First-principles data

formula; symmetry; method; elastic stiffness constant C44 [GPa]
SrBaNb2O6 (strontium barium niobium oxide); P4/mmm, No. 123; MACE-MPA-0 (machine-learned potential); 53.99
Ni5Ga2Al3 intermetallic; P4/mmm, No. 123; PET-OMat-S (machine-learned potential); 101.2